Relaxed structures from a DFT study of an O vacancy near the interface of amorphous Al2O3 on bixbyite In2O3(001)

They can include metastable forms and reference structures, such as a clean host or a free molecule. Learned potentials proposed many of the starting structures, and made any amorphous part.

A periodic cell (Al88In96O275, charge +2), relaxed in HSE06:
459
Lattice="10.1571 10.1571 0 -10.1571 10.1571 0 0 0 26.5713" pbc="T T T"
O -0.627 3.203 0.006
O -8.621 11.281 0.017
O -0.591 13.379 0.02
O -3.738 3.974 0.174
O 1.92 4.466 0.205
O -3.688 14.13 0.234
O 1.921 14.63 0.237
O 3.851 9.462 0.306
O -6.312 9.461 0.381
In 2.663 7.759 0.937
In -7.502 7.762 0.971
In -2.324 2.676 1.139
In 0.087 4.933 1.063
In 0.209 9.846 1.089
In 0.076 15.103 1.091
In 0.187 19.975 1.1
In 2.687 2.798 1.243
In -2.554 7.749 1.175
In 7.593 7.747 1.164
In 5.258 10.709 1.233
In -2.286 12.832 1.173
In 2.71 12.94 1.219
In -4.805 5.423 1.289
In 5.335 5.412 1.285
In -4.897 10.705 1.289
O -0.875 1.229 2.113
O 1.188 6.423 2.131
O 6.288 9.088 2.134
O -0.848 11.395 2.122
O 1.185 16.579 2.142
O -3.853 9.082 2.154
O 4.179 14.185 2.233
O -6.163 6.779 2.348
O 3.992 6.787 2.319
O -5.986 14.187 2.261
O -8.461 9.151 2.436
O 1.712 9.16 2.405
O -1.429 4.127 2.486
O -3.37 6.336 2.544
O -1.086 8.664 2.487
O 3.65 11.488 2.53
O -1.413 14.293 2.509
O -3.379 16.492 2.541
O -1.101 18.809 2.484
O -6.518 11.497 2.567
O 6.471 11.873 2.625
O 1.351 3.636 2.679
O -3.675 11.868 2.664
O 1.372 13.78 2.675
In 2.638 5.24 3.32
In -2.338 10.276 3.349
In 7.803 10.279 3.332
In 2.641 15.392 3.32
In 0.479 7.751 3.647
In -0.194 2.67 3.681
In -4.651 7.756 3.683
In 5.508 7.758 3.67
In -0.175 12.838 3.696
In 0.473 17.909 3.659
In -5.258 12.832 3.78
In 4.907 12.832 3.758
In -7.509 10.31 4.003
In 2.659 10.309 3.984
In -2.363 5.22 4.067
In -2.372 15.385 4.073
O 1.335 1.705 4.846
O -1.049 6.803 4.811
O -6.159 8.728 4.769
O 3.999 8.725 4.752
O 1.352 11.859 4.834
O -3.725 13.841 4.84
O 6.435 13.836 4.828
O -1.056 16.967 4.816
O 3.645 4.141 4.923
O 1.724 6.358 4.882
O -3.374 9.188 4.869
O 6.781 9.186 4.855
O -1.41 11.434 4.879
O 8.734 11.427 4.874
O 3.655 14.295 4.909
O 1.721 16.514 4.885
O -3.837 6.438 5.244
O 6.316 6.441 5.245
O -8.914 9.112 5.219
O 1.251 9.111 5.202
O -0.952 4.032 5.268
O -6.073 11.491 5.292
O 4.094 11.492 5.267
O -0.956 14.196 5.274
In 0.145 0.499 6.225
In -2.382 2.696 6.226
In 2.678 2.707 6.23
In 0.16 5.582 6.223
In -7.496 7.784 6.218
In -2.403 7.781 6.206
In 2.671 7.78 6.21
In 7.753 7.784 6.21
In -4.935 9.97 6.21
In 5.229 9.973 6.197
In 0.16 10.659 6.216
In -2.381 12.862 6.23
In 2.687 12.868 6.22
In -4.941 15.059 6.239
In 5.215 15.06 6.232
In 0.15 15.752 6.23
O 1.268 4.051 7.227
O -6.065 6.446 7.195
O 4.098 6.443 7.2
O -0.973 9.128 7.169
O -3.817 11.525 7.175
O 6.339 11.523 7.176
O 1.269 14.216 7.206
O -0.979 19.284 7.187
O 3.648 9.207 7.531
O -1.038 1.734 7.648
O -3.357 4.132 7.559
O -1.419 6.374 7.559
O -3.746 8.756 7.63
O 6.417 8.763 7.617
O -6.519 9.212 7.553
O -8.44 11.44 7.598
O 1.716 11.457 7.576
O -1.036 11.899 7.64
O -3.36 14.291 7.58
O -1.431 16.527 7.568
O 1.345 6.81 7.651
O -6.128 13.822 7.675
O 4.025 13.835 7.671
O 1.328 16.984 7.653
In 2.697 5.239 8.426
In -2.397 10.337 8.371
In 7.756 10.33 8.398
In 2.676 15.413 8.423
In -5.303 7.801 8.734
In -0.196 7.797 8.741
In 4.888 7.796 8.727
In 0.516 2.687 8.769
In -4.573 12.878 8.767
In 0.491 12.888 8.751
In 5.58 12.876 8.756
In -0.222 17.949 8.765
In -2.381 5.256 9.078
In -7.479 10.335 9.115
In 2.694 10.35 9.077
In -2.406 15.428 9.108
O -1.016 3.673 9.877
O -3.752 6.838 9.852
O 6.415 6.843 9.857
O 1.335 8.793 9.853
O -1.426 9.235 9.915
O -3.336 11.467 9.913
O 6.799 11.467 9.919
O 4.017 11.919 9.916
O -1.051 13.838 9.9
O 1.316 18.933 9.887
O 1.76 4.103 9.996
O 3.673 6.365 9.961
O 8.719 9.227 9.95
O -6.122 11.914 9.95
O 1.692 14.32 9.98
O 3.629 16.559 9.954
O -3.762 4.091 10.305
O -0.971 6.442 10.326
O -6.068 9.161 10.314
O 4.122 9.184 10.275
O 1.25 11.559 10.333
O -3.807 14.231 10.344
O -0.987 16.611 10.346
O 1.27 1.367 10.394
In 0.18 4.874 11.249
In -4.916 5.617 11.247
In -2.43 7.812 11.232
In 2.739 7.85 11.211
In 0.104 10.053 11.244
In -2.353 2.717 11.254
In 5.248 5.618 11.31
In -7.503 7.834 11.274
In 7.711 7.831 11.299
In -4.908 10.684 11.253
In 5.208 10.743 11.305
In -2.356 12.888 11.293
In 2.675 12.888 11.311
In 0.109 15.063 11.312
In 0.111 20.147 11.322
In -7.445 12.845 11.377
O 1.31 6.421 12.169
O -3.828 9.162 12.208
O 6.277 9.202 12.245
O 4.117 14.253 12.158
O 1.216 16.607 12.33
O -0.989 1.382 12.363
O -0.958 11.534 12.428
O -5.99 14.205 12.368
O -1.078 8.752 12.595
O 1.732 9.262 12.558
O -3.686 11.909 12.583
O 6.415 12.056 12.591
O -3.404 16.574 12.616
O -1.294 4.137 12.672
O -3.351 6.388 12.657
O -6.133 6.9 12.654
O 3.998 6.922 12.694
O -8.479 9.176 12.671
O 1.328 13.833 12.738
O -1.417 14.316 12.726
O -1.08 18.938 12.68
O 1.408 3.675 12.795
O -6.506 11.449 12.841
O 3.626 11.554 12.803
In 2.738 5.326 13.418
In 2.702 15.463 13.35
In 0.483 7.79 13.497
In -2.448 10.318 13.532
In 7.626 10.344 13.488
In -4.683 7.879 13.766
In -5.158 12.76 13.812
In 4.907 12.981 13.85
In 0.355 17.875 13.814
In -0.077 2.631 13.881
In 5.468 7.832 13.932
In -0.155 12.925 13.926
In -2.267 5.268 14.079
In 2.547 10.336 14.189
In -2.481 15.47 14.191
In -7.57 10.179 14.281
O -3.14 8.864 14.826
O 3.712 14.443 14.804
O 6.979 8.944 14.887
O 4.188 9.291 14.9
O -3.738 13.884 14.927
O -1.271 17.016 14.922
O 1.111 1.332 15.049
O -3.549 3.809 14.996
O 1.671 6.527 15.009
O -5.886 9.157 14.953
O 1.094 11.63 15.079
O 6.008 11.578 15.12
O 3.644 4.692 15.179
O -1.116 6.894 15.155
O 0.748 9.014 15.187
O 8.727 11.232 15.179
O -4.105 11.454 15.209
O 2.079 16.514 15.198
O 6.014 6.269 15.305
O -1.462 11.159 15.323
O -3.848 6.355 15.425
O 1.086 19.022 15.448
O -1.119 3.692 15.483
O -1.201 13.856 15.552
Al 7.499 12.468 15.681
Al -2.628 7.611 15.839
Al -2.708 12.481 15.809
Al 4.851 10.563 15.949
Al -4.908 14.969 15.932
Al 7.964 8.029 15.955
Al -0.009 0.147 16.085
Al 0.425 7.379 16.145
Al -5.238 10.41 16.058
Al 0.023 10.406 16.071
O 3.424 11.589 16.149
O -6.701 11.418 16.153
Al 2.892 15.143 16.23
O 1.455 3.747 16.255
Al 2.337 5.367 16.35
Al -4.039 4.855 16.355
O 1.39 14.11 16.36
Al 1.998 2.089 16.698
Al 1.91 12.362 16.687
Al 1.59 17.466 16.659
Al -0.127 4.367 16.795
Al -0.316 14.923 16.86
O -1.047 19.195 16.912
O 4.656 14.428 17.086
O 0.597 5.927 17.155
O 0.058 16.68 17.241
O -4.961 13.936 17.3
O 6.961 7.695 17.407
O -0.092 8.521 17.392
O 7.277 12.437 17.441
O 0.707 1.065 17.508
O -2.562 4.977 17.459
O -2.897 7.77 17.527
O 5.626 10.18 17.465
O 0.744 11.188 17.538
O -2.208 15.165 17.474
O 3.394 5.931 17.599
O -4.551 9.947 17.595
O -2.702 12.224 17.59
O 2.766 16.299 17.613
O 1.428 18.673 18.024
Al -0.324 18.275 18.348
O 2.495 2.884 18.437
Al 5.858 8.689 18.379
O 2.481 13.041 18.412
Al -2.107 13.664 18.436
O -0.322 13.993 18.446
Al -2.683 16.528 18.407
O -0.407 3.793 18.466
Al -2.517 6.383 18.543
Al 4.186 13.529 18.49
Al -2.166 3.413 18.623
Al -4.291 8.377 18.643
Al 6.555 11.222 18.608
Al -5.908 13.415 18.596
Al -3.6 11.043 18.708
O -6.021 7.992 18.941
O 4.223 8.239 18.866
Al 4.157 6.34 19.087
Al -0.041 8.095 19.068
Al -7.559 8.719 19.32
Al -9.364 10.85 19.255
Al 0.829 10.902 19.31
O 5.03 12.157 19.313
O 5.987 6.38 19.353
Al 1.145 13.755 19.412
Al 3.288 16.406 19.356
Al 1.152 3.561 19.462
O -3.924 6.722 19.475
O 6.841 9.645 19.529
O -5.101 11.985 19.477
O -1.406 17.212 19.469
O -1.214 6.886 19.639
O 4.275 14.841 19.64
O -0.421 19.711 19.592
O -3.282 4.125 19.75
O -3.358 9.501 19.66
O -7.66 10.418 19.731
O 2.558 10.452 19.742
O 4.318 4.579 19.827
O -0.4 9.674 19.782
O 7.749 11.959 19.828
O -3.179 13.968 19.753
O 1.456 7.738 19.991
Al 2.974 8.714 20.025
O -2.38 11.623 20.127
O 0.376 2.132 20.23
O 0.402 12.338 20.248
O 1.914 15.075 20.289
O 2.088 17.508 20.292
O 1.828 4.794 20.527
Al -4.269 5.432 20.649
Al 8.271 9.791 20.637
Al 3.938 11.425 20.635
Al -4.07 15.227 20.583
O 3.656 6.827 20.826
Al -1.968 9.901 20.765
Al -6.207 11.129 20.795
Al 6.469 12.875 20.893
Al -3.684 12.638 20.967
O -5.891 6.297 21.276
Al 1.588 6.408 21.315
Al -1.607 16.96 21.261
Al -1.649 6.803 21.418
Al 3.649 14.51 21.421
Al 3.589 4.115 21.478
O -7.098 12.544 21.503
O 3.059 12.733 21.47
Al -0.851 2.31 21.585
O 5.507 11.427 21.641
Al -0.934 12.432 21.553
O 3.602 9.377 21.698
O -2.87 15.863 21.703
Al 1.644 16.376 21.66
O -2.927 5.73 21.837
O 7.854 8.391 21.765
O -6.429 9.494 21.803
O -4.627 11.349 21.812
O 5.404 14.146 21.79
O -2.311 8.412 21.861
O -4.736 14.12 21.858
O -0.102 6.166 21.998
O 9.086 10.727 21.982
O -0.126 16.311 21.994
O -2.387 3.002 22.075
O -1.046 10.736 22.119
O -2.44 13.106 22.157
Al -6.185 7.739 22.256
Al 3.903 7.68 22.344
O 0.205 3.401 22.534
O 0.102 13.598 22.469
O 2.458 14.879 22.722
O 2.261 7.304 22.787
Al 1.773 13.068 22.794
Al 1.858 2.776 22.911
O -8.722 11.077 22.931
O 1.457 11.168 22.913
O 2.363 17.555 22.877
O 2.784 4.432 23.027
Al -3.211 4.268 23.11
Al 2.887 10.198 23.133
Al -7.27 10.132 23.225
Al -3.264 14.322 23.186
Al 6.925 8.304 23.327
Al -0.065 0.079 23.391
Al -0.148 4.984 23.383
O 5.231 7.687 23.434
Al -3.261 8.33 23.411
Al 5.722 11.372 23.413
Al -0.228 15.138 23.4
O -4.961 7.735 23.547
Al -0.015 10.264 23.451
Al -4.48 11.339 23.556
O 6.864 10.031 23.945
O 0.085 8.59 23.972
O 4.099 11.071 24.026
O 0.073 18.746 23.959
O -1.697 4.73 24.141
O -3.304 10.035 24.06
O -6.12 11.094 24.145
O 6.159 12.893 24.138
O -4.028 5.375 24.234
O -4.028 12.879 24.24
O -1.747 14.847 24.179
O -4.05 15.543 24.198
O -2.224 17.558 24.419
O -2.223 7.418 24.468
Al 1.723 7.657 24.528
O 0.907 5.829 24.55
O 2.505 9.326 24.56
O 1.603 13.323 24.572
O 0.828 16.053 24.558
Al 1.728 17.861 24.573
O 1.629 3.009 24.671
O -7.681 9.341 24.69
O -0.725 1.048 24.771
O -0.681 11.227 24.829
Al -5.338 6.336 24.937
Al 2.367 4.736 25.048
Al 4.824 6.281 24.994
Al 2.304 15.03 25.132
Al -2.646 5.833 25.263
O 4.084 14.731 25.282
Al -2.667 15.998 25.257
O 3.163 6.834 25.382
Al -0.721 7.818 25.427
Al -2.246 10.53 25.427
Al 7.877 10.498 25.377
Al -0.728 17.952 25.409
O 4.155 4.584 25.519
O 3.113 16.952 25.467
Al 0.41 2.201 25.632
Al 0.457 12.432 25.598
Al 5.256 13.426 25.563
Al 3.215 10.612 25.703
Al -4.879 13.38 25.696
Al -6.975 10.616 25.791
O -4.139 6.72 26.324
O 6.04 6.715 26.318
O 0.893 8.075 26.306
O 8.577 9.151 26.32
O 0.857 18.232 26.336
O -1.543 9.173 26.355
O 4.193 12.14 26.379
O 1.584 11.316 26.504
O 6.904 11.318 26.519
O -5.966 12.124 26.476
O -1.378 16.517 26.539
O -1.362 6.362 26.55
O -3.241 11.336 26.565

A periodic cell (Al88In96O275, charge +1, net moment 1 μB), relaxed in HSE06:
459
Lattice="10.1571 10.1571 0 -10.1571 10.1571 0 0 0 26.5713" pbc="T T T"
O -0.614 3.208 0.007
O -8.591 11.288 0.02
O -3.752 3.964 0.194
O 1.933 4.532 0.189
O -3.625 14.167 0.163
O 3.846 9.45 0.331
O 1.94 14.629 0.259
O -6.293 9.466 0.37
In 2.633 7.76 0.938
In -7.489 7.766 0.968
In -2.317 2.677 1.142
In 0.088 4.941 1.055
In 0.204 9.842 1.08
In -2.274 12.838 1.143
In 0.081 15.098 1.087
In 0.198 19.972 1.098
In 2.708 2.829 1.202
In 5.302 5.415 1.198
In 7.594 7.729 1.158
In -2.546 7.757 1.152
In 5.264 10.702 1.248
In 2.708 12.932 1.244
In -4.799 5.427 1.289
In -4.884 10.72 1.268
O -0.866 1.227 2.11
O 1.171 6.431 2.135
O -3.845 9.09 2.137
O 6.296 9.078 2.134
O -0.847 11.397 2.113
O 1.193 16.572 2.148
O -5.971 14.195 2.239
O 4.182 14.19 2.247
O -6.151 6.783 2.34
O 3.977 6.785 2.291
O -8.451 9.148 2.43
O 1.701 9.166 2.413
O -1.426 4.131 2.482
O -3.357 6.345 2.532
O -1.088 8.665 2.474
O -6.509 11.508 2.549
O 3.651 11.481 2.549
O -1.404 14.287 2.496
O -3.405 16.47 2.512
O -1.096 18.801 2.483
O -3.664 11.881 2.634
O 6.476 11.866 2.636
O 1.359 3.64 2.651
O 1.374 13.771 2.688
In 2.641 5.244 3.309
In -2.337 10.28 3.338
In 7.811 10.271 3.333
In 2.647 15.389 3.325
In -0.182 2.673 3.672
In 5.503 7.743 3.656
In -4.637 7.762 3.677
In 0.473 7.756 3.652
In -0.177 12.831 3.701
In 0.478 17.904 3.659
In -5.254 12.838 3.762
In 4.909 12.828 3.769
In -7.496 10.315 3.99
In 2.657 10.304 3.998
In -2.36 5.222 4.065
In -2.38 15.377 4.054
O 1.345 1.707 4.831
O -1.051 6.809 4.813
O -6.15 8.727 4.761
O 4 8.714 4.754
O -3.722 13.831 4.831
O 6.44 13.836 4.829
O -1.057 16.954 4.805
O 3.648 4.141 4.91
O 1.726 6.357 4.877
O -3.367 9.187 4.862
O 6.78 9.179 4.853
O -1.411 11.426 4.876
O 8.742 11.429 4.868
O 1.349 11.853 4.851
O 3.657 14.287 4.92
O 1.727 16.51 4.886
O -3.834 6.436 5.239
O 6.314 6.434 5.231
O -8.903 9.111 5.211
O 1.249 9.107 5.211
O -0.948 4.033 5.259
O -6.062 11.492 5.281
O 4.094 11.483 5.279
O -0.959 14.189 5.266
In 0.154 0.499 6.218
In -2.378 2.696 6.226
In 2.684 2.707 6.226
In 0.159 5.586 6.226
In -7.484 7.778 6.215
In -2.401 7.778 6.217
In 2.672 7.774 6.215
In 7.751 7.776 6.205
In -4.929 9.969 6.21
In 5.23 9.962 6.205
In 0.155 10.65 6.231
In -2.382 12.851 6.232
In 2.69 12.858 6.237
In -4.941 15.054 6.237
In 5.221 15.055 6.241
In 0.155 15.738 6.226
O 1.272 4.055 7.214
O -6.057 6.439 7.201
O 4.097 6.438 7.202
O -0.971 9.119 7.191
O -3.814 11.516 7.188
O 6.341 11.518 7.18
O 1.273 14.206 7.215
O -0.977 19.28 7.17
O -6.51 9.202 7.547
O 3.643 9.202 7.549
O -1.036 1.733 7.64
O -3.354 4.126 7.562
O -1.418 6.365 7.563
O -3.743 8.754 7.628
O 6.41 8.754 7.621
O -8.439 11.443 7.584
O 1.719 11.438 7.598
O -1.037 11.883 7.645
O -3.359 14.282 7.56
O -1.422 16.524 7.554
O 1.339 16.973 7.647
O 1.34 6.82 7.652
O -6.13 13.823 7.676
O 4.03 13.824 7.681
In 2.688 5.246 8.436
In -2.397 10.323 8.406
In 7.758 10.328 8.392
In 2.687 15.405 8.434
In -5.289 7.794 8.749
In 4.865 7.796 8.747
In 0.503 2.708 8.76
In -0.199 7.787 8.768
In -4.579 12.865 8.771
In 0.502 12.86 8.765
In 5.584 12.869 8.774
In -0.202 17.95 8.751
In -2.381 5.252 9.093
In -7.472 10.327 9.1
In 2.685 10.325 9.112
In -2.381 15.408 9.086
O -3.734 6.833 9.846
O 6.421 6.831 9.831
O -1.027 3.676 9.881
O 1.334 8.762 9.917
O -1.424 9.218 9.949
O 8.732 9.223 9.924
O -3.355 11.448 9.94
O 6.807 11.455 9.935
O -6.129 11.89 9.934
O 4.027 11.896 9.935
O -1.032 13.827 9.87
O 1.334 18.925 9.888
O 1.72 4.133 9.989
O 3.642 6.39 9.967
O 1.716 14.289 9.987
O 3.642 16.548 9.967
O -3.774 4.077 10.311
O -0.956 6.439 10.336
O -6.063 9.159 10.315
O 4.089 9.161 10.324
O -3.778 14.228 10.302
O -0.957 16.599 10.323
O 1.263 1.372 10.351
O 1.262 11.521 10.371
In -2.354 2.729 11.28
In 0.156 4.89 11.304
In -4.894 5.624 11.28
In 5.263 5.615 11.268
In -7.468 7.833 11.294
In -2.417 7.794 11.282
In 2.695 7.825 11.307
In 7.737 7.806 11.26
In 0.128 9.997 11.315
In -4.948 10.691 11.314
In 5.216 10.703 11.308
In -7.469 12.842 11.338
In -2.365 12.876 11.273
In 2.688 12.855 11.338
In 0.148 15.051 11.295
In 0.126 20.17 11.292
O -3.855 9.144 12.228
O 6.304 9.157 12.22
O -6.006 14.197 12.165
O 4.141 14.216 12.169
O 1.245 16.598 12.346
O -0.962 1.393 12.383
O 1.252 6.436 12.351
O -0.971 11.528 12.391
O -3.338 6.378 12.623
O -3.721 11.965 12.629
O 6.434 11.989 12.619
O -1.39 14.282 12.628
O -3.344 16.539 12.59
O -1.055 18.947 12.622
O -1.373 4.136 12.668
O -6.119 6.891 12.684
O 4.042 6.884 12.686
O -1.042 8.762 12.663
O -8.469 9.207 12.659
O 1.683 9.183 12.718
O 1.383 3.658 12.762
O 3.637 11.491 12.846
O 1.376 13.818 12.761
O -6.531 11.48 12.852
In 2.765 5.262 13.362
In -2.472 10.29 13.424
In 7.694 10.313 13.414
In 2.743 15.449 13.384
In 0.423 7.742 13.814
In -5.217 12.891 13.837
In 4.944 12.937 13.82
In 0.402 17.93 13.78
In -0.148 2.762 13.938
In -4.642 7.769 13.924
In 5.548 7.761 13.903
In -0.152 12.894 13.903
In -2.272 15.478 14.133
In -2.246 5.34 14.17
In -7.603 10.243 14.282
In 2.601 10.253 14.271
O 3.928 4.318 14.816
O 3.886 14.477 14.816
O -1.226 17.154 14.844
O -1.178 6.988 14.943
O -3.163 8.961 14.871
O 6.996 8.986 14.863
O -5.999 9.08 14.992
O 4.192 9.071 14.983
O 1.076 1.45 15.109
O -3.402 3.616 15.073
O 1.051 11.528 15.076
O -3.433 13.719 15.062
O 2.097 6.233 15.205
O 6.146 6.164 15.237
O -1.48 11.262 15.225
O 8.692 11.317 15.198
O -4.367 11.407 15.212
O 5.814 11.47 15.18
O -3.99 6.204 15.281
O -0.815 14.318 15.312
O 2.123 16.444 15.255
O -0.743 4.226 15.386
O 1.097 19.086 15.433
O 1.209 8.86 15.566
Al -2.909 12.153 15.784
Al 7.273 12.2 15.785
Al -2.186 8.061 15.95
Al 8.014 8.084 15.918
Al 4.81 10.347 16.041
Al -0.012 0.197 16.1
Al -5.404 10.322 16.102
Al -0.022 10.334 16.096
Al -4.147 4.759 16.228
O 3.349 11.331 16.244
Al -4.166 14.885 16.197
Al 3.125 4.955 16.275
O -6.818 11.356 16.311
Al 3.049 15.095 16.28
O 1.6 14.013 16.384
O 1.675 3.922 16.482
Al 1.807 7.342 16.553
Al 1.92 12.241 16.724
Al 0.048 14.932 16.697
Al 1.646 17.454 16.676
Al 1.915 2.116 16.776
Al 0.14 4.837 16.77
O -0.99 9.032 16.918
O -1.027 19.233 16.91
O 4.631 14.265 17.128
O -5.53 14.261 17.154
O 0.086 16.658 17.195
O 0.316 6.625 17.327
O 7.056 7.638 17.332
O -2.705 4.897 17.387
O -3.086 7.636 17.398
O -2.73 15.033 17.353
O 3.099 6.315 17.516
O 5.666 10.001 17.51
O 0.654 11.19 17.534
O 0.621 1.098 17.551
O -4.607 9.91 17.594
O -2.862 12.217 17.553
O 7.345 12.272 17.555
O 2.826 16.272 17.642
O 1.421 18.646 18.032
O -0.415 14.086 18.28
Al -0.346 18.289 18.35
Al -2.126 3.523 18.42
O -0.351 4.027 18.372
Al -2.672 6.302 18.424
Al -0.411 8.066 18.359
Al -2.188 13.652 18.384
Al -2.697 16.465 18.366
O 2.421 2.809 18.543
Al 5.895 8.45 18.454
O 2.431 12.941 18.452
Al -4.347 8.322 18.586
Al -6.015 13.39 18.604
Al 4.155 13.365 18.557
Al -3.669 10.989 18.715
Al 6.543 11.04 18.713
O 4.194 8.25 18.918
O -6.054 8.006 18.975
Al 3.845 6.438 19.247
O 5.926 6.506 19.196
Al 2.598 8.797 19.25
Al -9.425 10.865 19.288
Al 0.718 10.887 19.285
Al 1.069 13.761 19.327
O -4.025 6.612 19.416
O -1.334 6.922 19.442
Al -7.596 8.712 19.358
O -5.155 11.998 19.399
O 4.994 11.971 19.361
Al 3.305 16.363 19.405
O -1.398 17.114 19.42
Al 1.097 3.595 19.485
O -3.346 9.42 19.585
O 6.832 9.436 19.568
O -0.39 9.479 19.573
O -0.44 19.687 19.613
O -3.215 3.944 19.723
O 4.189 4.611 19.69
O 2.409 10.451 19.736
O -3.268 14.08 19.689
O 4.265 14.714 19.67
O -7.727 10.419 19.77
O 2.06 7.306 19.952
O -2.456 11.607 20.042
O 7.698 11.62 20.042
O 0.26 12.371 20.146
O 0.258 2.186 20.193
O 1.844 15.059 20.21
O 2.085 17.486 20.317
O 1.818 4.767 20.606
Al -4.26 5.32 20.608
Al -4.267 15.459 20.592
Al -1.953 9.847 20.658
Al 8.228 9.865 20.668
Al -6.263 11.169 20.792
Al 3.969 11.198 20.778
Al -3.724 12.734 20.898
Al 6.531 12.753 20.935
O 4.325 6.428 21.125
O -5.906 6.245 21.229
Al -1.612 16.963 21.244
Al -1.684 6.811 21.252
Al 1.53 6.378 21.369
Al 3.691 14.392 21.431
Al 3.581 4.237 21.479
Al -0.942 12.44 21.543
O -7.102 12.608 21.504
O 3.095 12.631 21.51
Al 1.642 16.318 21.643
Al -0.829 2.29 21.653
O -2.91 5.704 21.745
O 3.722 9.539 21.746
O -4.65 11.389 21.739
O 5.56 11.406 21.739
O -2.902 15.884 21.661
O -2.313 8.402 21.79
O 7.885 8.397 21.792
O -6.435 9.487 21.784
O -4.757 14.126 21.763
O 5.451 14.096 21.793
O -0.159 6.19 21.927
O -0.983 10.698 21.98
O 9.166 10.71 22.042
O -0.134 16.278 21.982
O -2.351 2.995 22.11
O -2.447 13.125 22.081
Al -6.194 7.709 22.205
Al 4.002 7.771 22.21
O 0.111 13.552 22.478
O 0.231 3.416 22.559
O 2.456 14.825 22.65
O 2.336 7.354 22.669
Al 1.791 13.029 22.796
Al 1.901 2.812 22.941
O 1.468 11.153 22.931
O 2.38 17.5 22.876
O -8.674 11.096 22.962
Al -3.214 4.255 23.102
O 2.807 4.463 23.075
Al -3.271 14.386 23.086
Al -7.235 10.122 23.224
Al 2.925 10.209 23.174
Al 6.943 8.312 23.346
Al -0.005 0.065 23.429
Al -0.18 5.007 23.352
Al -3.256 8.334 23.351
Al -0.01 10.252 23.39
Al -0.223 15.115 23.39
O -4.957 7.737 23.491
O 5.221 7.775 23.487
Al -4.465 11.366 23.485
Al 5.734 11.358 23.491
O 0.11 8.586 23.926
O 6.897 10.033 23.99
O -3.281 10.054 23.982
O 0.107 18.721 23.974
O -1.708 4.748 24.129
O -6.077 11.077 24.133
O 4.102 11.098 24.115
O -1.759 14.843 24.134
O -4.055 15.57 24.144
O -4.026 5.401 24.188
O -4.032 12.911 24.166
O 6.173 12.899 24.175
O -2.217 7.448 24.434
Al 1.75 7.663 24.442
O -2.206 17.544 24.427
O 0.893 5.885 24.47
O 0.849 16.014 24.548
O 2.519 9.315 24.577
O 1.627 13.314 24.574
Al 1.747 17.847 24.564
O 1.663 3.034 24.7
O -7.66 9.332 24.685
O -0.682 1.034 24.808
O -0.687 11.228 24.758
Al -5.338 6.335 24.913
Al 4.845 6.366 24.91
Al 2.412 4.811 25.03
Al -2.65 5.87 25.227
Al 2.309 15.013 25.157
Al -2.675 15.97 25.247
O 3.14 6.789 25.297
O 4.091 14.722 25.26
Al -0.699 7.822 25.394
Al -2.246 10.531 25.379
Al 7.913 10.492 25.403
Al -0.715 17.93 25.414
O 3.125 16.945 25.469
Al 0.44 2.213 25.638
O 4.204 4.623 25.565
Al 0.463 12.409 25.568
Al -4.842 13.402 25.649
Al 5.247 13.412 25.589
Al 3.211 10.601 25.731
Al -6.95 10.622 25.778
O -4.133 6.714 26.3
O 6.047 6.744 26.281
O 0.894 8.088 26.298
O 8.603 9.135 26.334
O -1.536 9.183 26.319
O 0.875 18.212 26.34
O 4.196 12.14 26.431
O -1.361 6.376 26.518
O -3.233 11.348 26.518
O 1.578 11.304 26.498
O 6.923 11.307 26.538
O -5.938 12.143 26.45
O -1.368 16.492 26.535
O -0.569 13.366 26.568
